Relaxed structures from a DFT study of an ordered monolayer of the carboxylic acid C19H38O2 (R-COOH → RCOO* + H*, R = octadecyl, H* on a surface anion) on bare rutile GeO2(110)

They can include metastable forms, forms that only their symmetry keeps from distorting, and reference structures, such as a clean host or a free molecule. Many lattices were held, and may come from another functional. Learned potentials proposed many of the starting structures, and made any amorphous part.

A slab (57 C, 32 Ge, 114 H and 70 O atoms), relaxed in rev-vdW-DF2 with the first 48 atoms held:
273
Lattice="1.0078 8.4022 0 -8.2938 1.6804 0 0 0 54" pbc="T T F"
O -4.149 0.84 1
O -1.823 2.521 1
O 0.502 4.201 1
O -5.466 7.562 1
Ge -2.986 1.681 2.066
Ge -0.66 3.361 2.066
Ge -6.629 6.722 2.066
Ge -4.303 8.402 2.066
O -6.456 1.584 2.163
O -4.131 3.264 2.163
O -7.81 3.457 2.162
O -1.805 4.944 2.163
O -5.484 5.137 2.162
O 0.52 6.625 2.163
O -3.159 6.818 2.162
O -0.833 8.498 2.162
Ge -0.002 0 2.459
Ge -5.97 3.361 2.459
Ge -3.645 5.041 2.459
Ge -1.319 6.722 2.459
O -1.823 2.52 3.44
O 0.502 4.2 3.44
O -5.466 7.561 3.44
O -3.141 9.242 3.44
O -0.002 0 4.256
O -5.971 3.361 4.256
O -3.645 5.041 4.256
O -1.32 6.722 4.256
Ge -1.824 2.52 5.282
Ge 0.501 4.2 5.282
Ge -5.467 7.561 5.282
Ge -3.141 9.242 5.282
O -2.272 0.692 5.391
O 0.053 2.372 5.391
O -3.701 2.668 5.39
O -1.375 4.349 5.39
O -5.915 5.733 5.391
O -3.59 7.413 5.391
O -7.344 7.71 5.39
O -5.018 9.39 5.39
Ge -7.133 2.52 5.512
Ge -4.808 4.201 5.512
Ge -2.482 5.881 5.512
Ge -0.157 7.562 5.512
O -5.971 3.36 6.677
O -3.645 5.041 6.677
O -1.32 6.721 6.677
O 1.006 8.402 6.677
O -4.142 0.843 7.31
O -1.82 2.505 7.314
O -7.789 5.873 7.297
O -5.467 7.562 7.296
Ge -2.983 1.68 8.548
Ge -0.667 3.355 8.522
O -1.773 4.898 8.545
Ge -6.628 6.717 8.51
Ge -4.299 8.401 8.512
O -6.428 1.542 8.578
O -4.099 3.219 8.568
Ge -5.963 3.357 8.629
O -7.833 3.495 8.592
Ge -3.639 5.039 8.623
O -5.514 5.173 8.58
O 0.549 6.583 8.581
Ge -1.323 6.71 8.634
O -3.186 6.859 8.563
Ge 1.005 8.4 8.617
O -0.866 8.53 8.597
O -1.819 2.524 9.806
O 0.48 4.21 9.757
O -5.451 7.563 9.761
O -3.154 9.24 9.789
O -0.016 0.006 10.517
O -5.921 3.327 10.537
O -3.598 5.026 10.49
O -1.353 6.676 10.535
O -5.91 5.715 11.582
O -7.344 7.718 11.64
O -2.302 0.663 11.725
Ge -4.166 0.847 11.705
O 0.104 2.377 11.708
Ge -7.126 2.514 11.721
Ge -7.766 5.882 11.658
Ge -5.469 7.534 11.675
Ge -0.18 7.532 11.72
O -5.049 9.367 11.75
Ge -1.798 2.495 11.766
O -3.669 2.647 11.767
Ge -4.752 4.228 11.765
Ge -2.508 5.838 11.832
O -3.604 7.447 11.827
O -1.328 4.304 11.859
O -5.967 3.346 13.023
O -3.678 5.046 12.972
O -1.287 6.694 13
O 0.989 8.404 13
H -0.548 0.733 13.489
H -5.468 2.647 13.543
O -1.556 2.051 13.649
O -7.509 5.996 13.619
O -5.667 7.379 13.628
O -4.444 1.183 13.734
H -1.77 7.327 13.77
C -6.594 6.691 14.197
C -1.247 2.583 14.847
H -2.968 3.845 14.795
H -1.44 4.683 14.793
O -2.304 7.953 14.82
C -3.065 8.958 14.803
C -1.97 3.831 15.26
O -0.45 1.982 15.568
H -0.085 6.444 15.564
H -6.824 8.957 15.605
C -6.668 6.79 15.688
H -6.317 2.292 15.765
H -4.789 3.184 15.898
C -7.383 8.111 16.042
H -7.219 5.922 16.081
H -5.644 6.789 16.098
C -4.566 1.033 16.157
C -5.359 2.333 16.315
H -4.145 8.587 16.56
H -3.778 5.292 16.666
H -2.248 6.159 16.734
H -3.661 1.066 16.792
C -2.046 4.005 16.772
H -2.555 3.131 17.221
H -1.03 4.006 17.203
C -2.782 5.285 17.152
H -0.931 7.958 17.358
H -0.39 0.383 17.45
C 0.753 6.626 17.545
H -7.308 3.94 17.627
C -5.63 2.577 17.812
H -5.735 4.739 17.779
C 0.048 7.939 17.875
H 0.187 5.779 17.975
H -6.545 8.284 18.031
H -6.226 1.731 18.207
C -6.339 3.891 18.157
H -4.665 2.54 18.356
H -4.626 6.809 18.522
H -3.053 7.609 18.637
C -2.95 5.452 18.659
C -3.643 6.759 19.032
H -3.523 4.598 19.068
H -1.957 5.411 19.148
H -2.831 1.115 19.18
H -1.256 1.908 19.281
C -0.158 8.15 19.371
H 0.07 3.763 19.541
C -1.851 1.072 19.697
C -6.556 4.065 19.666
H -6.646 6.23 19.658
H -0.753 7.315 19.79
H 0.821 8.109 19.889
C -7.241 5.382 20.049
H -7.154 3.217 20.051
H -5.579 4.003 20.186
H -5.515 8.309 20.373
C -3.847 6.943 20.532
H -3.94 9.103 20.469
H -4.441 6.099 20.932
C -4.531 8.262 20.881
H -3.728 2.656 21.01
H -2.865 6.89 21.044
H -2.151 3.446 21.116
C -2.065 1.285 21.193
H -0.808 5.271 21.418
C -2.748 2.608 21.526
H -7.521 7.73 21.527
C -7.442 5.565 21.558
H -1.655 8.851 21.602
H -1.087 1.236 21.712
C 0.174 5.209 21.928
H 0.255 3.042 21.956
H -6.46 5.505 22.067
H -6.399 9.827 22.221
H -5.834 2.223 22.312
C -4.727 8.464 22.38
C -6.421 1.38 22.727
H -5.317 7.622 22.791
H -4.615 4.191 22.854
H -3.743 8.417 22.887
C -2.955 2.814 23.024
H -3.035 4.975 22.958
H -1.691 6.792 23.275
H -3.554 1.978 23.432
C -3.633 4.138 23.366
C -0.031 5.408 23.433
H -0.111 7.573 23.38
H -1.975 2.76 23.538
H -0.628 4.569 23.839
C -0.709 6.735 23.787
H -7.343 7.034 23.946
H 0.007 1.263 24.075
C -6.614 1.582 24.228
H -6.715 3.743 24.164
C -7.301 2.9 24.579
H -6.193 9.141 24.64
H -5.628 1.536 24.732
H -5.495 5.714 24.71
H -3.915 6.5 24.806
C -3.834 4.339 24.866
H -2.579 8.322 25.136
H -2.007 0.704 25.233
C -4.51 5.661 25.216
H -4.43 3.5 25.273
C -0.915 6.942 25.29
H -2.851 4.282 25.376
C -1.594 8.268 25.643
H -1.511 6.104 25.699
H 0.067 6.89 25.803
H -0.872 2.78 25.934
H -7.593 5.261 26.014
C -7.49 3.101 26.08
C 0.117 2.738 26.433
H -8.076 2.257 26.494
H -6.503 3.055 26.582
H -6.368 7.232 26.578
C -4.703 5.859 26.718
H -4.789 8.021 26.666
H -4.467 1.444 27.016
H -2.888 2.232 27.095
H -5.296 5.018 27.127
C -5.379 7.18 27.078
C -1.79 8.47 27.147
H -3.717 5.802 27.222
C -3.476 1.391 27.511
H -2.383 7.63 27.556
H -0.805 8.417 27.652
H -1.748 4.296 27.789
H -0.178 5.103 27.847
C -0.067 2.945 27.935
C -0.756 4.264 28.282
H -0.648 2.101 28.355
H -7.371 4.586 28.432
H -7.248 8.724 28.472
H -5.679 9.533 28.533
C -5.563 7.371 28.582
H -5.337 2.95 28.897
C -3.654 1.592 29.017
H -3.766 3.754 28.953
H -6.145 6.524 28.991
C -6.251 8.684 28.954
H -4.574 7.323 29.079
C -4.34 2.91 29.381
H -3.227 9.149 29.435
H -2.663 1.55 29.511
H -2.626 5.822 29.628
H -1.066 6.645 29.633
C -0.93 4.495 29.783
C -1.627 5.818 30.105
H -1.503 3.657 30.223
H 0.062 4.473 30.275
H -7.598 2.648 30.413
H 0.146 8.515 30.418
C -6.41 8.877 30.462
C -8.13 1.777 30.826
H -6.211 4.478 30.795
H -4.638 5.301 30.848
C -4.503 3.121 30.887
H -6.962 8.017 30.883
H -5.41 8.852 30.935
C -5.201 4.437 31.235
H -5.072 2.276 31.314
H -3.507 3.089 31.367
C -1.77 6.084 31.603
H -2.287 7.038 31.797
H -8.204 1.913 31.917
H -2.347 5.285 32.096
H -0.784 6.132 32.093
H -5.308 4.565 32.324

A slab (57 C, 32 Ge, 114 H and 70 O atoms), relaxed in rev-vdW-DF2 with the first 48 atoms held:
273
Lattice="-9.6114 8.4022 0 -4.6508 -3.3609 0 0 0 54" pbc="T T F"
O -6.474 -0.84 1
O -4.149 0.84 1
O -10.117 4.201 1
O -7.792 5.882 1
Ge -5.311 0 2.066
Ge -2.986 1.681 2.066
Ge -11.28 3.361 2.066
Ge -8.954 5.041 2.066
O -4.167 -1.585 2.162
O -1.841 0.096 2.162
O -6.456 1.584 2.163
O -10.135 1.776 2.162
O -4.131 3.264 2.163
O -7.81 3.457 2.162
O -12.424 4.944 2.163
O -10.099 6.625 2.163
Ge -2.327 -1.681 2.459
Ge -0.002 0 2.459
Ge -8.296 1.68 2.459
Ge -5.97 3.361 2.459
O -6.474 -0.841 3.44
O -4.149 0.84 3.44
O -10.117 4.2 3.44
O -7.792 5.881 3.44
O -2.328 -1.681 4.256
O -0.002 0 4.256
O -8.296 1.68 4.256
O -5.971 3.361 4.256
Ge -6.475 -0.841 5.282
Ge -4.149 0.84 5.282
Ge -10.118 4.201 5.282
Ge -7.792 5.881 5.282
O -4.598 -0.989 5.391
O -2.272 0.692 5.391
O -6.026 0.988 5.39
O -10.566 2.372 5.391
O -3.701 2.668 5.39
O -8.241 4.053 5.391
O -11.995 4.349 5.39
O -9.669 6.029 5.39
Ge -3.49 -2.521 5.512
Ge -1.165 -0.841 5.512
Ge -7.133 2.52 5.512
Ge -4.808 4.201 5.512
O -2.328 -1.681 6.677
O -0.002 -0.001 6.677
O -8.296 1.68 6.677
O -5.971 3.36 6.677
O -6.485 -0.822 7.299
O -4.159 0.844 7.302
O -10.126 4.208 7.299
O -7.794 5.89 7.294
Ge -5.319 0.002 8.529
O -1.871 0.146 8.544
Ge -2.991 1.683 8.51
Ge -11.283 3.368 8.517
Ge -8.956 5.046 8.501
Ge -2.332 -1.67 8.615
O -4.208 -1.544 8.57
O -6.43 1.551 8.598
Ge -8.303 1.687 8.625
O -10.175 1.825 8.563
O -4.113 3.231 8.592
Ge -5.976 3.368 8.644
O -7.839 3.503 8.562
O -12.403 4.905 8.596
O -10.067 6.589 8.579
Ge -0.012 0.005 8.652
O -6.496 -0.851 9.769
O -4.132 0.842 9.772
O -10.089 4.198 9.772
O -7.794 5.86 9.758
O -2.339 -1.626 10.475
O -8.34 1.724 10.506
O -0.054 0.018 10.567
O -5.996 3.401 10.558
O -6.046 1.01 11.605
O -12.005 4.376 11.559
Ge -7.797 5.923 11.646
Ge -3.479 -2.471 11.74
O -4.63 -0.981 11.655
Ge -6.494 -0.806 11.693
Ge -4.175 0.843 11.69
O -10.595 2.391 11.739
Ge -10.132 4.224 11.683
Ge -1.239 -0.839 11.807
Ge -9.456 0.867 11.796
Ge -7.173 2.522 11.761
O -3.715 2.663 11.789
O -9.656 6.043 11.791
O -2.302 0.745 11.852
O -8.258 4.116 11.866
O -2.364 -1.7 12.956
O -8.297 1.687 12.964
O -5.973 3.308 13.008
O -0.012 0.01 13.058
O -10.352 4.171 13.645
H -9.136 7.705 13.552
O -6.286 -0.619 13.673
O -4.414 0.723 13.657
O -7.694 6.388 13.714
H -6.381 3.58 13.912
C -5.36 0.076 14.231
C -11.413 3.757 14.227
H -8.422 1.926 14.38
H -11.225 6.29 15.221
O -7.034 3.734 15.314
O -8.58 2.065 15.418
C -5.404 0.14 15.742
C -11.591 4.207 15.656
H -4.726 2.189 15.864
C -7.885 3.06 15.924
H -12.674 4.243 15.868
H -9.818 5.433 15.863
H -6.465 0.269 16.022
C -10.912 5.544 15.974
H -5.121 -0.867 16.11
H -3.458 0.999 16.155
H -11.182 3.394 16.286
C -4.52 1.224 16.362
H -1.086 -0.297 17.05
H -7.681 5.402 17.32
C -8.199 3.324 17.379
C -11.258 6.036 17.379
H -12.349 6.219 17.447
H -9.294 3.442 17.477
H -9.415 7.102 17.75
C -10.504 7.302 17.789
C -4.751 1.375 17.868
H -7.96 2.4 17.937
H -4.069 3.422 17.887
H -6.369 4.357 17.859
C -7.459 4.523 17.948
H -5.825 1.573 18.054
H -11.04 5.24 18.12
H -4.528 0.421 18.386
H -2.844 2.256 18.407
C -3.921 2.503 18.489
H -5.19 -1.944 19.023
C -1.26 -0.622 19.195
H -2.332 -0.345 19.224
H -11.783 3.516 19.259
C -7.826 4.837 19.394
H -8.908 5.065 19.467
C -5.067 -2.814 19.7
H -13.606 5.314 19.65
H -8.187 1.468 19.931
H -10.587 2.388 19.911
C -7.014 6.009 19.938
H -10.762 6.932 19.9
C -4.269 2.794 19.952
H -5.345 3.053 20.026
H -7.66 3.945 20.029
H -7.011 0.287 20.521
C -8.084 0.562 20.561
H -4.138 1.874 20.554
H -4.649 -0.38 21.026
C -5.415 -2.402 21.131
H -1.83 1.255 21.182
H -11.236 5.068 21.205
C -7.397 6.429 21.353
H -8.46 6.74 21.374
H -3.479 -1.565 21.62
C -4.546 -1.27 21.678
H -0.666 0.076 21.794
H -7.661 2.927 21.932
H -10.111 3.878 21.873
C -11.172 4.198 21.89
C -8.464 0.919 22
H -9.531 1.218 22.036
H -7.324 5.555 22.03
H -8.383 0.017 22.638
H -6.537 1.724 22.571
C -7.6 2.037 22.588
H -4.121 1.132 23.024
C -4.89 -0.888 23.117
H -5.957 -0.595 23.176
H -10.696 6.624 23.169
C -11.546 4.639 23.302
H -12.601 4.976 23.318
H -2.955 -0.056 23.618
C -4.021 0.24 23.674
H -4.788 -1.781 23.766
H -9.591 5.407 23.82
C -10.646 5.746 23.844
H -7.137 4.434 23.903
C -7.985 2.446 24.011
H -9.043 2.776 24.027
H -11.5 3.764 23.98
H -6.039 3.219 24.566
C -7.096 3.555 24.577
H -7.935 1.562 24.676
H -3.587 2.638 25.016
H -0.541 -0.243 25.146
C -4.368 0.623 25.113
H -5.434 0.922 25.168
C -11.008 6.176 25.263
H -12.061 6.518 25.288
H -2.428 1.444 25.614
C -3.493 1.747 25.668
H -4.273 -0.27 25.762
H -9.046 6.932 25.778
C -10.1 7.274 25.812
H -11.246 2.609 25.877
H -10.963 5.294 25.932
C -7.473 3.993 25.992
H -8.524 4.345 26.003
H -5.511 4.737 26.53
C -6.562 5.089 26.549
H -7.443 3.116 26.668
H -7.693 0.786 27.01
H -4.645 -2.085 27.135
C -3.838 2.136 27.105
H -4.901 2.444 27.159
C -10.453 7.691 27.237
H -1.896 -0.372 27.273
H -6.543 -0.418 27.604
C -7.605 -0.108 27.66
H -13.142 5.089 27.746
C -4.585 -2.976 27.791
H -3.75 1.244 27.757
H -10.702 4.143 27.866
H -10.402 6.803 27.899
C -6.926 5.525 27.969
H -7.975 5.879 27.989
H -9.609 2.905 28.493
C -10.66 3.254 28.527
H -6.894 4.643 28.64
H -7.139 2.288 29.016
H -4.095 -0.583 29.142
C -7.945 0.28 29.099
C -4.929 -2.576 29.224
H -9.006 0.595 29.154
H -1.333 1.12 29.271
H -5.993 1.074 29.594
H -2.966 -1.813 29.724
C -7.053 1.389 29.658
H -3.212 2.746 29.747
C -4.022 -1.483 29.785
H -0.219 -0.11 29.875
H -10.159 5.66 29.878
C -11.012 3.67 29.956
H -12.063 4.017 29.99
H -9.044 4.42 30.461
C -10.097 4.758 30.519
H -10.967 2.781 30.616
C -7.381 1.767 31.103
H -6.567 3.792 31.058
C -4.353 -1.102 31.227
H -3.56 0.91 31.155
H -8.438 2.088 31.166
H -5.412 -0.785 31.29
H -5.412 2.56 31.612
H -2.396 -0.304 31.696
H -7.3 0.866 31.74
C -6.471 2.866 31.651
C -3.456 0.003 31.784
H -4.269 -2 31.871
H -9.542 7.14 31.914
C -10.425 5.143 31.963
H -11.473 5.491 32.018
H -8.443 5.877 32.511
C -9.491 6.219 32.52
H -10.371 4.24 32.599
H -6.711 3.113 32.697
C -3.759 0.36 33.24
H -2.975 2.395 33.19
H -4.819 0.663 33.328
H -9.749 6.486 33.557
H -1.795 1.177 33.724
C -2.856 1.469 33.779
H -3.649 -0.547 33.864
H -3.087 1.709 34.828

A slab (57 C, 32 Ge, 114 H and 70 O atoms), relaxed in rev-vdW-DF2 with the first 48 atoms held:
273
Lattice="4.6508 3.3609 0 -7.286 10.0826 0 0 0 54" pbc="T T F"
O 0.502 4.201 1
O 2.828 5.882 1
O -3.141 9.242 1
O -0.815 10.923 1
Ge -0.66 3.361 2.066
Ge 1.665 5.041 2.066
Ge -4.303 8.402 2.066
Ge -1.978 10.083 2.066
O 0.484 1.776 2.162
O 2.809 3.457 2.162
O -1.805 4.944 2.163
O 0.52 6.625 2.163
O -3.159 6.818 2.162
O -0.833 8.498 2.162
O -5.448 9.986 2.163
O -3.123 11.666 2.163
Ge 2.324 1.68 2.459
Ge 4.649 3.361 2.459
Ge -1.319 6.722 2.459
Ge 1.006 8.402 2.459
O 0.502 4.2 3.44
O 2.827 5.881 3.44
O -3.141 9.242 3.44
O -0.816 10.922 3.44
O 2.323 1.68 4.256
O 4.649 3.361 4.256
O -1.32 6.722 4.256
O 1.006 8.402 4.256
Ge 0.502 4.2 5.282
Ge 2.827 5.881 5.282
Ge -3.141 9.242 5.282
Ge -0.816 10.922 5.282
O 0.053 2.372 5.391
O 2.378 4.053 5.391
O -1.375 4.349 5.39
O 0.95 6.029 5.39
O -3.59 7.413 5.391
O -1.264 9.094 5.391
O -5.018 9.39 5.39
O -2.693 11.07 5.39
Ge 1.161 0.84 5.512
Ge 3.486 2.52 5.512
Ge -2.482 5.881 5.512
Ge -0.157 7.562 5.512
O 2.323 1.68 6.677
O 4.649 3.36 6.677
O -1.32 6.721 6.677
O 1.006 8.402 6.677
O -1.825 2.525 7.293
O 0.5 4.2 7.296
O -3.14 9.24 7.305
O -0.815 10.915 7.301
Ge -0.66 3.362 8.516
Ge 1.663 5.042 8.5
Ge -4.306 8.398 8.514
Ge -1.98 10.08 8.529
Ge 2.322 1.678 8.609
O 0.445 1.817 8.57
Ge 4.648 3.358 8.647
O 2.783 3.5 8.572
O -1.778 4.9 8.581
O 0.549 6.588 8.576
Ge -1.32 6.72 8.632
O -3.188 6.85 8.585
O -0.863 8.539 8.585
O -5.426 9.941 8.57
O -3.089 11.624 8.57
Ge 1.004 8.4 8.652
O 0.511 4.222 9.767
O 2.806 5.883 9.754
O -5.45 7.559 9.771
O -3.155 9.223 9.779
O -1.314 6.717 10.518
O -4.967 11.756 10.468
O 1.004 8.395 10.569
O -2.638 13.437 10.561
O 0.055 2.37 11.596
Ge -1.814 2.535 11.642
O -2.699 11.075 11.612
Ge 0.496 4.197 11.685
O -1.374 4.342 11.681
O -1.269 9.089 11.682
Ge -3.144 9.249 11.704
Ge -0.832 10.91 11.684
Ge 3.437 2.485 11.756
O 2.371 4.085 11.789
Ge -2.463 5.902 11.782
O 0.978 6.01 11.841
O -3.617 7.437 11.845
Ge -0.18 7.544 11.814
O -5.024 9.361 11.803
Ge -6.086 10.94 11.768
O 2.309 1.689 12.954
O -3.601 5.012 13.008
O -1.326 6.711 12.992
O 4.622 3.359 13.054
H 4.073 4.03 13.528
O -1.434 2.509 13.675
O 0.334 3.984 13.678
O -2.981 9.501 13.682
O -1.111 10.844 13.655
H -3.714 5.416 13.956
C -0.422 3.1 14.213
C -2.167 10.348 14.198
H -1.491 6.682 14.49
H 0.882 1.954 15.318
H -2.836 11.961 15.278
O -3.676 5.924 15.373
O -1.552 6.729 15.536
C -2.513 10.932 15.543
C 0.015 2.601 15.57
H 3.067 4.504 15.744
H -4.415 9.922 15.673
C -2.722 6.379 16.03
H 0.438 3.454 16.125
H -1.578 11.053 16.113
C -1.021 1.838 16.394
H 2.024 6.666 16.415
C -3.606 10.245 16.353
H -3.201 9.33 16.822
H 2.649 1.969 16.933
H -0.486 1.214 17.132
C 2.656 6.115 17.138
C -4.166 11.181 17.429
C -2.835 6.551 17.53
H -4.75 7.527 17.542
H 1.103 4.673 17.583
H -0.188 9.129 17.624
H -1.406 3.514 17.69
H -5.946 9.993 17.748
H -2.244 7.433 17.831
H -2.33 5.678 17.99
C -4.282 6.642 18.007
H -3.337 11.595 18.036
C 1.773 5.361 18.133
H 0.282 6.908 18.387
C -5.179 10.513 18.358
H 0.88 2.178 18.733
H 2.411 4.719 18.772
H -4.671 9.723 18.945
C 0.932 6.274 19.022
C 1.413 1.401 19.316
H -1.702 11.092 19.436
H -0.626 4.846 19.503
C -4.437 6.739 19.523
H -1.807 9.331 19.539
H 1.605 6.968 19.566
H 4.358 3.479 19.669
H 2.177 1.943 19.908
H -3.883 7.621 19.902
C -1.255 10.209 19.933
C 0.078 5.515 20.039
H -3.978 5.856 20.008
C 0.433 0.709 20.264
H -1.345 7.113 20.376
H -0.913 2.382 20.563
H 0.727 4.847 20.638
H -6.301 10.057 20.884
C -0.708 6.432 20.975
C -0.331 1.667 21.179
H -3.404 11.304 21.289
H -2.287 5.025 21.436
H -3.507 9.542 21.41
C -1.486 10.315 21.438
H 0 7.085 21.524
H 2.672 3.684 21.577
H 0.391 2.282 21.752
H -5.595 7.838 21.83
C -2.966 10.426 21.804
H -1.045 9.436 21.946
C -1.582 5.683 21.982
C 3.385 4.309 22.152
H -2.984 7.302 22.29
H 2 5.949 22.452
H -0.95 5.006 22.589
H 3.975 3.605 22.771
C -2.37 6.613 22.904
C 2.603 5.251 23.067
H -5.144 11.524 23.151
H 0.671 8.594 23.333
H -5.237 9.761 23.277
C -3.22 10.544 23.306
H 0.979 3.883 23.487
H -1.663 7.257 23.464
H -1.337 2.526 23.631
C -4.701 10.65 23.667
H -2.684 11.432 23.697
H -2.778 9.67 23.823
C -3.276 5.88 23.893
C 1.69 4.52 24.052
H -4.667 7.514 24.172
H 0.303 6.157 24.357
H -2.668 5.194 24.514
H 2.296 3.827 24.667
C -4.068 6.824 24.798
H 0.409 1.661 25.032
C 0.906 5.458 24.97
H -1.045 8.822 25.214
H -6.965 9.98 25.159
C -4.949 10.768 25.17
H -0.717 4.089 25.39
H -3.362 7.464 25.364
C 0.859 0.788 25.544
H 1.618 6.093 25.535
H -4.413 11.658 25.558
H -4.501 9.896 25.685
C -0.339 9.463 25.779
C -0.007 4.728 25.955
H -1.727 11.103 26.048
H -1.39 6.369 26.25
H 0.256 8.772 26.407
H 0.598 4.036 26.573
C -1.131 10.413 26.678
H -1.3 1.886 26.93
C -0.792 5.67 26.868
C 0.626 0.905 27.049
H 3.26 3.484 27.053
H -2.765 9.058 27.095
H -5.075 7.692 27.244
H -2.424 4.31 27.284
H 1.168 1.794 27.432
C 3.802 4.371 27.436
H -0.082 6.303 27.434
H -6.209 10.114 27.559
C -2.056 9.695 27.66
C -1.714 4.946 27.85
H -3.45 11.328 27.937
H -3.093 6.591 28.133
H -1.46 9.001 28.285
H -1.115 4.254 28.473
C -2.841 10.646 28.563
H 1.652 5.464 28.84
C -2.497 5.896 28.756
H 1.564 3.699 28.947
C 3.58 4.484 28.944
H -4.454 9.274 29.007
H -2.131 11.293 29.116
H 0.522 7.9 29.184
H -0.529 2.01 29.329
C 2.106 4.584 29.337
H -1.785 6.532 29.317
H 4.034 3.609 29.447
C -3.747 9.925 29.56
C -3.419 5.181 29.744
H -5.159 11.538 29.841
H -4.808 6.817 30.006
H -3.137 9.245 30.184
H -2.821 4.495 30.374
C -4.539 10.869 30.466
C -4.208 6.138 30.64
H -0.046 5.655 30.737
C 1.885 4.685 30.846
H -0.128 3.891 30.853
H -6.145 9.471 30.947
H -3.834 11.524 31.012
H -1.188 8.128 31.108
C 0.411 4.78 31.239
H 2.425 5.571 31.234
H -3.5 6.787 31.189
H 2.343 3.809 31.343
C -5.427 10.128 31.466
C -0.467 8.777 31.633
H -4.825 9.495 32.138
H -6.008 10.826 32.091
H -1.042 9.487 32.249
H 0.118 8.138 32.315
C 0.185 4.888 32.747
H -1.748 5.895 32.662
H -1.857 4.123 32.778
C -1.291 5.004 33.124
H 0.737 5.765 33.135
H 0.629 4.006 33.245
H -1.43 5.083 34.213

A slab (32 Ge and 64 O atoms), relaxed in rev-vdW-DF2 with the first 48 atoms held:
96
Lattice="4.6508 3.3609 0 -7.286 10.0826 0 0 0 54" pbc="T T F"
O 0.502 4.201 1
O 2.828 5.882 1
O -3.141 9.242 1
O -0.815 10.923 1
Ge -0.66 3.361 2.067
Ge 1.665 5.041 2.067
Ge -4.303 8.402 2.067
Ge -1.978 10.083 2.067
O 0.484 1.776 2.162
O 2.809 3.457 2.162
O -1.805 4.944 2.163
O 0.52 6.625 2.163
O -3.159 6.818 2.162
O -0.834 8.498 2.162
O -5.448 9.986 2.163
O -3.123 11.666 2.163
Ge 2.324 1.68 2.459
Ge 4.649 3.361 2.459
Ge -1.319 6.722 2.459
Ge 1.006 8.402 2.459
O 0.502 4.2 3.44
O 2.827 5.881 3.44
O -3.141 9.242 3.44
O -0.816 10.922 3.44
O 2.323 1.68 4.256
O 4.649 3.361 4.256
O -1.32 6.722 4.256
O 1.006 8.402 4.256
Ge 0.501 4.201 5.282
Ge 2.827 5.881 5.282
Ge -3.142 9.242 5.282
Ge -0.816 10.922 5.282
O 0.053 2.372 5.391
O 2.378 4.053 5.391
O -1.375 4.349 5.39
O 0.95 6.029 5.39
O -3.59 7.413 5.391
O -1.265 9.094 5.391
O -5.018 9.39 5.39
O -2.693 11.071 5.39
Ge 1.161 0.84 5.512
Ge 3.486 2.52 5.512
Ge -2.482 5.881 5.512
Ge -0.157 7.562 5.512
O 2.323 1.68 6.677
O 4.649 3.36 6.677
O -1.32 6.721 6.677
O 1.006 8.402 6.677
O 0.501 4.201 7.279
O 2.826 5.882 7.279
O -3.142 9.243 7.279
O -0.817 10.923 7.279
Ge -0.662 3.36 8.456
Ge 1.664 5.041 8.456
Ge -4.305 8.402 8.455
Ge -1.979 10.082 8.455
O 0.446 1.827 8.576
O 2.772 3.508 8.576
O -1.77 4.894 8.579
O 0.556 6.574 8.579
O -3.197 6.868 8.576
O -0.871 8.549 8.576
O -5.413 9.935 8.579
O -3.087 11.616 8.579
Ge 2.322 1.68 8.696
Ge 4.648 3.361 8.696
Ge -1.321 6.722 8.696
Ge 1.005 8.402 8.696
O 0.502 4.2 9.733
O 2.827 5.88 9.733
O -3.141 9.241 9.733
O -0.816 10.921 9.732
O 2.32 1.683 10.563
O 4.646 3.363 10.563
O -1.322 6.724 10.563
O 1.003 8.404 10.563
Ge 0.5 4.201 11.548
Ge 2.825 5.882 11.548
Ge -3.143 9.243 11.548
Ge -0.818 10.923 11.548
O 0.015 2.422 11.865
O 2.341 4.102 11.865
O -1.342 4.302 11.858
O 0.983 5.982 11.858
O -3.627 7.463 11.864
O -1.301 9.144 11.866
O -4.985 9.342 11.857
O -2.66 11.023 11.857
Ge 1.158 0.84 11.955
Ge 3.484 2.52 11.955
Ge -2.484 5.882 11.955
Ge -0.158 7.563 11.955
O -1.319 6.72 13.046
O 1.007 8.399 13.046
O -4.962 11.759 13.046
O -2.637 13.439 13.046
